{"formula": "Ba5Ta4O15", "sg": "P-3m1", "xc": "r2SCAN+rVV10", "formation energy [eV per atom]": -3.38}
{"formula": "Y2InSn3", "sg": "Amm2, #38", "xc": "r2SCAN", "formation energy [eV per atom]": -0.61}